## cleavage by aqueous HF of the Si–N bond of Si(NH2)2-NH in cyclic Si(NH2)2NH(SiH2NH)3, a cluster model for silicon nitride, 3 extra explicit H2O, [etchant] = 1 M, associative pathway
LC-ωPBE-D3(BJ)/SMD//B3LYP-D4 results
remark: this method missed its lab check; probably overstates the barrier, as another protonated group would leave first; ωB97M-V's Si-N barriers are far below those from measured etch rates
overall free-energy barrier ΔG‡ (25 °C, largest climb from the reactants or any earlier minimum): 59.3 kJ mol⁻¹
common logarithm of the transition-state theory (TST) rate per bond per second in 1 molar etchant at 25 °C: 2.4

## hydrolytic cleavage of Si–H by liquid water in the SiH(GeH3)F–H cluster representing SiGe, neat H₂O, associative path, 3 added explicit H₂O
LC-ωPBE-D3(BJ)/SMD//B3LYP-D4 results
remark: this method missed its lab check
overall free-energy barrier ΔG‡ (25 °C, largest climb from the reactants or any earlier minimum): 74.3 kJ mol⁻¹
base-10 logarithm of the per-bond Eyring rate (s⁻¹) in neat water at 25 °C: -0.2

## the aqueous oxidation of the In-As bond of InCl2(H2O)-AsH2 (a cluster model of InAs) by H2O2, 3 further explicit waters, etchant at 1 mol/L, an alternative to the lowest path found, multistep oxidation
r²SCAN-D4/SMD//B3LYP-D4 results
remark: this method missed its lab check; rough, as a constrained structure stands in for a saddle; the metal has fewer neighbors than in many solids, so may react far more easily than its film; the metal may hold too few waters; ωB97M-V's barriers on metals are below measured ones
overall free-energy barrier ΔG‡ (25 °C, largest climb from the reactants or any earlier minimum): 60.1 kJ mol⁻¹

## the aqueous cleavage of the Si-N bond of Si(NHSiH3)2F-NHSiH3 (a cluster model of silicon nitride) by water, 3 further explicit waters, in pure water, associative path
r²SCAN-D4/SMD//B3LYP-D4 results
remark: this method missed its lab check; ωB97M-V's Si-N barriers are far below those from measured etch rates
overall free-energy barrier ΔG‡ (25 °C, largest climb from the reactants or any earlier minimum): 51.4 kJ mol⁻¹
base-10 logarithm of the per-bond Eyring rate (s⁻¹) in neat water at 25 °C: 3.8

## Si–Si bond scission by HF2⁻ in water for the silicon model cluster Si(SiH3)F2–SiH3, 3 additional explicit water molecules, 1 M etchant, associative pathway, not the lowest path found
ωB97M-V/SMD//B3LYP-D4 results
remark: this method missed its lab check; the vibrations don't confirm a saddle
overall free-energy barrier ΔG‡ (25 °C, largest climb from the reactants or any earlier minimum): 56.6 kJ mol⁻¹

## aqueous Si(OH)3-OSi(OH)3 + NH3 reaction (Si–O cleavage, SiO2 cluster model), 3 extra explicit H2O, [etchant] = 1 M, associative pathway
ωB97M-V/C-PCM//B3LYP-D4 results
remark: this method missed its lab check
overall free-energy barrier ΔG‡ (25 °C, largest climb from the reactants or any earlier minimum): 100.1 kJ mol⁻¹
common logarithm of the transition-state theory (TST) rate per bond per second in 1 molar etchant at 25 °C: -4.8

## aqueous cleavage of the Si-O bond of Si(CH2Cl)(OH)2-OSiH3 (a cluster model of a low-k film or a silane's monolayer) by F⁻, 3 extra explicit H2O, [etchant] = 1 M, associative pathway
DLPNO-CCSD(T)/CBS//B3LYP-D4 plus ωB97M-V/SMD solvation results
remark: this method missed its lab check
overall free-energy barrier ΔG‡ (25 °C, largest climb from the reactants or any earlier minimum): 64.7 kJ mol⁻¹
common logarithm of the transition-state theory (TST) rate per bond per second in 1 molar etchant at 25 °C: 1.5

## aqueous cleavage of the Si-O bond of Si(CH(CH3)2)(OH)2-OSiH3 (a cluster model of a low-k film or a silane's monolayer) by water (helped by H3PO4), 3 extra explicit H2O, [etchant] = 1 M, associative pathway
ωB97M-V/C-PCM//B3LYP-D4 results
remark: this method missed its lab check
overall free-energy barrier ΔG‡ (25 °C, largest climb from the reactants or any earlier minimum): 111.1 kJ mol⁻¹
common logarithm of the transition-state theory (TST) rate per bond per second in 1 molar etchant at 25 °C: -6.7

## the aqueous cleavage of the Al-O bond of Al(OH)F(H2O)-OAl(OH)2(H2O) (a cluster model of Al2O3) by HF2⁻, 3 further explicit waters, etchant at 1 mol/L, a path on which the metal first binds the new group
ωB97M-V/C-PCM//B3LYP-D4 results
remark: this method missed its lab check; the metal has fewer neighbors than in many solids, so may react far more easily than its film; the metal may hold too few waters; ωB97M-V's barriers on metals are below measured ones; forms with a further bridge, which can be much lower, were left out
overall free-energy barrier ΔG‡ (25 °C, largest climb from the reactants or any earlier minimum): 39.4 kJ mol⁻¹
common logarithm of the transition-state theory (TST) rate per bond per second in 1 molar etchant at 25 °C: 5.9

## cleavage of the Si–C bond in Si(OH)3-CH2SiH3 (model cluster for SiC or SiCO) by aqueous HF2⁻, 4 extra explicit H2O, [etchant] = 1 M, associative pathway
LC-ωPBE-D3(BJ)/SMD//B3LYP-D4 results
remark: this method missed its lab check
overall free-energy barrier ΔG‡ (25 °C, largest climb from the reactants or any earlier minimum): 155.4 kJ mol⁻¹
common logarithm of the transition-state theory (TST) rate per bond per second in 1 molar etchant at 25 °C: -14.4

## aqueous oxidation of the Si-P bond of SiH2(OH)-PH2 (a cluster model of phosphorus-doped silicon) by H2O2, microsolvated by 3 additional H2O, etchant at 1 M, multistep oxidative route, not the lowest identified
r²SCAN-D4/SMD//B3LYP-D4 results
remark: this method missed its lab check
overall free-energy barrier ΔG‡ (25 °C, largest climb from the reactants or any earlier minimum): 64.9 kJ mol⁻¹

## the aqueous cleavage of the Ge-O bond of GeF3-OGe(OH)3 (a cluster model of GeO2) by H3PO4, 3 further explicit waters, etchant at 1 mol/L, associative path
ωB97M-V/C-PCM//B3LYP-D4 results
remark: this method missed its lab check
overall free-energy barrier ΔG‡ (25 °C, largest climb from the reactants or any earlier minimum): 60.8 kJ mol⁻¹
common logarithm of the transition-state theory (TST) rate per bond per second in 1 molar etchant at 25 °C: 2.1

## aqueous cleavage of the Si-O bond of SiF2-O in the ring SiF2O(SiH2O)3 (a cluster model of SiO2) by water, neat H₂O, associative path, 3 added explicit H₂O
ωB97M-V/SMD//B3LYP-D4 results
remark: this method missed its lab check
overall free-energy barrier ΔG‡ (25 °C, largest climb from the reactants or any earlier minimum): 45.4 kJ mol⁻¹
base-10 logarithm of the per-bond Eyring rate (s⁻¹) in neat water at 25 °C: 4.8

## Si–O bond scission by HF(aq) in the Si(OH)3-OB(OH)2 cluster model of borosilicate glass, 3 additional explicit water molecules, 1 M etchant, associative pathway, not the lowest path found
ωB97M-V/SMD//B3LYP-D4 results
remark: this method missed its lab check
overall free-energy barrier ΔG‡ (25 °C, largest climb from the reactants or any earlier minimum): 66.1 kJ mol⁻¹

## attack by H2O2, with retention of its O–O bond, that ruptures the V–O bond of a VO(OH)2-OVO(OH)2 cluster representing V2O5 in aqueous medium, 3 extra explicit H2O, [etchant] = 1 M, incoming ligand coordinates to the metal first
PBE0-D3(BJ)/SMD//B3LYP-D4 results
remark: this method missed its lab check; the metal has fewer neighbors than in many solids, so may react far more easily than its film; the metal may hold too few waters; ωB97M-V's barriers on metals are below measured ones; forms with a further bridge, which can be much lower, were left out
overall free-energy barrier ΔG‡ (25 °C, largest climb from the reactants or any earlier minimum): 64.0 kJ mol⁻¹
common logarithm of the transition-state theory (TST) rate per bond per second in 1 molar etchant at 25 °C: 1.6

## aqueous cleavage of the Si-O bond of Si(OH)-O at a corner of the prism Si6O9, on the edge between its two triangles, whose other corners bear H (a cluster model of SiO2) by F⁻, 3 extra explicit H2O, [etchant] = 1 M, associative pathway
r²SCAN-D4/SMD//B3LYP-D4 results
remark: this method missed its lab check
overall free-energy barrier ΔG‡ (25 °C, largest climb from the reactants or any earlier minimum): 51.1 kJ mol⁻¹
common logarithm of the transition-state theory (TST) rate per bond per second in 1 molar etchant at 25 °C: 3.8

## aqueous-phase Si–O bond scission by HF + H3O⁺ in the SiO2 model cluster SiF3-OSi(OH)3, associative mechanism, 3 additional explicit waters, preformed etchant complex at 1 mol/L
ωB97M-V/C-PCM//B3LYP-D4 results
remark: this method missed its lab check
overall free-energy barrier ΔG‡ (25 °C, largest climb from the reactants or any earlier minimum): 57.9 kJ mol⁻¹
log10 of the Eyring rate constant per bond (s⁻¹) at 25 °C and 1 M preassociated etchant: 2.7

## Si–H bond scission by HF(aq) in the Si(GeH3)3–H cluster model of SiGe, 3 extra explicit H2O, [etchant] = 1 M, associative pathway
r²SCAN-D4/SMD//B3LYP-D4 results
remark: this method missed its lab check
overall free-energy barrier ΔG‡ (25 °C, largest climb from the reactants or any earlier minimum): 81.5 kJ mol⁻¹
common logarithm of the transition-state theory (TST) rate per bond per second in 1 molar etchant at 25 °C: -1.5

## aqueous oxidation of the Si-H bond of Si(OSiH3)3-H (a cluster model of silicon's native oxide) by HOCl, 3 extra explicit H2O, [etchant] = 1 M, multistep oxidation pathway
PBE0-D3(BJ)/SMD//B3LYP-D4 results
remark: this method missed its lab check
overall free-energy barrier ΔG‡ (25 °C, largest climb from the reactants or any earlier minimum): 101.5 kJ mol⁻¹
common logarithm of the transition-state theory (TST) rate per bond per second in 1 molar etchant at 25 °C: -5.0

## aqueous Si(OSiH3)3-OSiH3 + HF reaction (Si–O cleavage, SiO2 cluster model), 3 extra explicit H2O, [etchant] = 1 M, associative pathway
PBE0-D3(BJ)/SMD//B3LYP-D4 results
remark: this method missed its lab check
overall free-energy barrier ΔG‡ (25 °C, largest climb from the reactants or any earlier minimum): 71.8 kJ mol⁻¹
common logarithm of the transition-state theory (TST) rate per bond per second in 1 molar etchant at 25 °C: 0.2

## aqueous cleavage of the B-O bond of [B(OH)2F-OSiH3]⁻ (a cluster model of borosilicate glass) by H3PO4, with 3 extra water molecules treated explicitly, 1 mol L⁻¹ etchant, via a dissociative pathway
r²SCAN-D4/SMD//B3LYP-D4 results
remark: this method missed its lab check
overall free-energy barrier ΔG‡ (25 °C, largest climb from the reactants or any earlier minimum): 34.2 kJ mol⁻¹
common logarithm of the transition-state theory (TST) rate per bond per second in 1 molar etchant at 25 °C: 6.8

## water attack on cluster-modeled SiGe (SiH(OH)2-GeH3) with Si-Ge bond rupture in aqueous solution, neat H₂O, associative path, 3 added explicit H₂O
LC-ωPBE-D3(BJ)/SMD//B3LYP-D4 results
remark: this method missed its lab check; a lower path may exist; ωB97M-V's barriers for Ge and SiGe are far above those from measured etch rates
overall free-energy barrier ΔG‡ (25 °C, largest climb from the reactants or any earlier minimum): 92.8 kJ mol⁻¹
base-10 logarithm of the per-bond Eyring rate (s⁻¹) in neat water at 25 °C: -3.5

## solution-phase oxidation by HO2⁻ of the Si–Si linkage in Si(SiH3)3–SiH3 (a cluster mimicking silicon, with water as solvent), 3 extra explicit H2O, [etchant] = 1 M, multistep oxidation pathway
LC-ωPBE-D3(BJ)/SMD//B3LYP-D4 results
remark: this method missed its lab check
overall free-energy barrier ΔG‡ (25 °C, largest climb from the reactants or any earlier minimum): 70.7 kJ mol⁻¹
common logarithm of the transition-state theory (TST) rate per bond per second in 1 molar etchant at 25 °C: 0.4

## Si–H bond cleavage in Si(OH)F2-H by OH⁻ in aqueous solution, 3 extra explicit H2O, [etchant] = 1 M, associative pathway
ωB97M-V/C-PCM//B3LYP-D4 results
remark: this method missed its lab check
overall free-energy barrier ΔG‡ (25 °C, largest climb from the reactants or any earlier minimum): 74.6 kJ mol⁻¹
common logarithm of the transition-state theory (TST) rate per bond per second in 1 molar etchant at 25 °C: -0.3